the gas-phase ion-pair formation e⁻ + W(CO)4(PMe3) → W(CO)3(PMe3)⁻ + CO⁺ + e⁻ | r2SCAN-D4//ωB97X-D3(BJ) (remark: not checked against measurements) | thermochemical threshold energy at 0 K: 14.56 eV
gas-phase ion-pair formation e⁻ + TeH(OtBu) → TeH⁻ + OtBu⁺ (rearranged) + e⁻ | CCSD(T)//ωB97X-D3(BJ) (remark: not checked against measurements) | thermochemical threshold energy at 0 K: 6.09 eV
the gas-phase dissociative electron attachment e⁻ + MnCp(CO)(NH3) → MnCp(NH3)⁻ (as loosely held pieces) + CO | PBE0-D3(BJ)//ωB97X-D3(BJ) (remark: not checked against measurements; a ground state's spin is unsure) | thermochemical threshold energy at 0 K: 0.50 eV
gas-phase dissociative electron attachment e⁻ + TiCl4(NCMe) → TiCl3(NCMe)⁻ (rearranged) + Cl, NCMe: acetonitrile | PBE0-D3(BJ)//ωB97X-D3(BJ) (remark: not checked against measurements) | thermochemical threshold energy at 0 K: 0.77 eV
gas-phase dissociative ionization e⁻ + CoCp(NMe3) → Co(NMe3) + Cp⁺ + 2 e⁻ | B2GP-PLYP-D3(BJ)//ωB97X-D3(BJ) (remark: not checked against measurements) | thermochemical threshold energy at 0 K: 12.07 eV
gas-phase dissociative ionization e⁻ + SeCl(OSiMe3) → SeCl + OSiMe3⁺ (rearranged) + 2 e⁻ | r2SCAN-D4//ωB97X-D3(BJ) (remark: not checked against measurements) | thermochemical threshold energy at 0 K: 8.84 eV
gas-phase dissociative ionization e⁻ + Ir(dmae) → Ir + dmae⁺ (rearranged) + 2 e⁻, dmae: 2-dimethylaminoethoxo | CCSD(T)//ωB97X-D3(BJ) (remark: not checked against measurements) | thermochemical threshold energy at 0 K: 8.26 eV
gas-phase ion-pair formation e⁻ + MnCp(CO)(PH3) → MnCp(PH3)⁻ (as loosely held pieces) + CO⁺ + e⁻ | r2SCAN-D4//ωB97X-D3(BJ) (remark: not checked against measurements; a ground state's spin is unsure) | thermochemical threshold energy at 0 K: 15.44 eV
W(CO)3⁻ formation through loss of neutral CO in DEA to gaseous W(CO)4 | CCSD(T)//ωB97X-D3(BJ) (remark: not checked against measurements) | thermochemical threshold energy at 0 K: -0.11 eV
gas-phase dissociative ionization e⁻ + Co(EtCp)H → CoH + EtCp⁺ + 2 e⁻ | CCSD(T)//ωB97X-D3(BJ) (remark: not checked against measurements; spin-contaminated; a ground state's spin is unsure) | thermochemical threshold energy at 0 K: 11.66 eV
gas-phase dissociative ionization e⁻ + Se(NH2)(NEt2) → Se(NH2) + NEt2⁺ (rearranged) + 2 e⁻ | ωB97M-V//ωB97X-D3(BJ) (remark: not checked against measurements) | thermochemical threshold energy at 0 K: 6.98 eV
gas-phase dissociative ionization e⁻ + B(SMe)3 → B(SMe)2 + SMe⁺ (rearranged) + 2 e⁻ | r2SCAN-D4//ωB97X-D3(BJ) (remark: not checked against measurements) | thermochemical threshold energy at 0 K: 11.96 eV
gas-phase ion-pair formation e⁻ + La(NH2)(OEt)2 → La(NH2)(OEt)⁺ + OEt⁻ + e⁻ | CCSD(T)//ωB97X-D3(BJ) (remark: not checked against measurements) | thermochemical threshold energy at 0 K: 7.85 eV
the gas-phase ion-pair formation e⁻ + Sn(tBu)(NMe2) → Sn(tBu)⁻ + NMe2⁺ (rearranged) + e⁻ | PBE0-D3(BJ)//ωB97X-D3(BJ) (remark: not checked against measurements) | thermochemical threshold energy at 0 K: 7.31 eV
dissociative electron attachment to gas-phase MoF5(NiPr2) forming NiPr2⁻ and MoF5 | B2GP-PLYP-D3(BJ)//ωB97X-D3(BJ) (remark: not checked against measurements) | thermochemical threshold energy at 0 K: 1.66 eV
gas-phase electron-impact process SbCl3·py + e⁻ → SbCl2·py + Cl⁺ + 2 e⁻, py: pyridine | PBE0-D3(BJ)//ωB97X-D3(BJ) (remark: not checked against measurements) | thermochemical threshold energy at 0 K: 16.42 eV
gas-phase dissociative ionization e⁻ + Ti(vinyl)(NMe2)3 → Ti(vinyl)(NMe2)2 + NMe2⁺ (rearranged) + 2 e⁻ | ωB97M-V//ωB97X-D3(BJ) (remark: not checked against measurements) | thermochemical threshold energy at 0 K: 9.05 eV
gas-phase ion-pair formation e⁻ + Sc(SMe)3 → Sc(SMe)2⁺ + SMe⁻ + e⁻ | PBE0-D3(BJ)//ωB97X-D3(BJ) (remark: not checked against measurements) | thermochemical threshold energy at 0 K: 8.04 eV
gas-phase ion-pair formation e⁻ + Co(SiH3)(CO)4 → Co(SiH3)(CO)3⁻ (rearranged) + CO⁺ + e⁻ | ωB97M-V//ωB97X-D3(BJ) (remark: not checked against measurements; the double hybrid and the other functionals disagree) | thermochemical threshold energy at 0 K: 13.54 eV
gas-phase e⁻ + PCl2(hmds) → [PCl2]⁺ + hmds + 2 e⁻ (dissociative electron-impact ionization), hmds: bis(trimethylsilyl)amido | B2GP-PLYP-D3(BJ)//ωB97X-D3(BJ) (remark: not checked against measurements) | thermochemical threshold energy at 0 K: 12.34 eV
the gas-phase dissociative electron attachment e⁻ + La(NMe2)2(OH) → La(NMe2)(OH) + NMe2⁻ | r2SCAN-D4//ωB97X-D3(BJ) (remark: not checked against measurements) | thermochemical threshold energy at 0 K: 2.69 eV
the gas-phase dissociative electron attachment e⁻ + Co(acac)(C4H6) → Co(acac)⁻ + 1,3-C4H6, acac: acetylacetonato, ligand: butadiene | PBE0-D3(BJ)//ωB97X-D3(BJ) (remark: not checked against measurements) | thermochemical threshold energy at 0 K: 1.63 eV
gas-phase dissociative ionization e⁻ + P(OEt)3 → P(OEt)2 + OEt⁺ (rearranged) + 2 e⁻ | CCSD(T)//ωB97X-D3(BJ) (remark: not checked against measurements) | thermochemical threshold energy at 0 K: 10.34 eV
gas-phase ion-pair formation e⁻ + Fe(CO)4(NMe3) → Fe(CO)3(NMe3)⁻ + CO⁺ + e⁻ | ωB97M-V//ωB97X-D3(BJ) (remark: not checked against measurements; the double hybrid and the other functionals disagree; spin-contaminated) | thermochemical threshold energy at 0 K: 14.63 eV
gas-phase dissociative electron attachment e⁻ + TiH(vinyl)3 → Ti(vinyl)3⁻ (rearranged) + H | CCSD(T)//ωB97X-D3(BJ) (remark: not checked against measurements; some of this molecule's thresholds have a large triples correction; a ground state's spin is unsure) | thermochemical threshold energy at 0 K: 2.15 eV
gas-phase dissociative electron attachment e⁻ + GaMe(OtBu) → GaMe + OtBu⁻ | CCSD(T)//ωB97X-D3(BJ) (remark: not checked against measurements) | thermochemical threshold energy at 0 K: 0.58 eV
gas-phase dissociative ionization e⁻ + MgCpPh → MgCp⁺ + Ph + 2 e⁻ | B2GP-PLYP-D3(BJ)//ωB97X-D3(BJ) (remark: not checked against measurements) | thermochemical threshold energy at 0 K: 9.78 eV
the gas-phase dissociative ionization e⁻ + VCp(OH) → VCp + OH⁺ + 2 e⁻ | PBE0-D3(BJ)//ωB97X-D3(BJ) (remark: not checked against measurements) | thermochemical threshold energy at 0 K: 18.24 eV
gas-phase ion-pair formation e⁻ + CH2NMe2 → NMe2⁺ (rearranged) + CH2⁻ + e⁻, parent molecule: dimethylaminomethyl radical | CCSD(T)//ωB97X-D3(BJ) (remark: not checked against measurements) | thermochemical threshold energy at 0 K: 9.18 eV
gas-phase ion-pair formation e⁻ + Mn(OH)(acac) → Mn(OH)⁺ + acac⁻ + e⁻, acac: acetylacetonato | r2SCAN-D4//ωB97X-D3(BJ) (remark: not checked against measurements) | thermochemical threshold energy at 0 K: 9.17 eV
the gas-phase dissociative ionization e⁻ + Fe(allyl)2 → Fe(allyl)⁺ + allyl + 2 e⁻ | CCSD(T)//ωB97X-D3(BJ) (remark: not checked against measurements; some of this molecule's thresholds have a large triples correction; a ground state's spin is unsure) | thermochemical threshold energy at 0 K: 10.08 eV
gas-phase ion-pair formation e⁻ + LaEt2(OH) → LaEt(OH)⁺ (rearranged) + C2H5⁻ + e⁻ | PBE0-D3(BJ)//ωB97X-D3(BJ) (remark: not checked against measurements) | thermochemical threshold energy at 0 K: 7.61 eV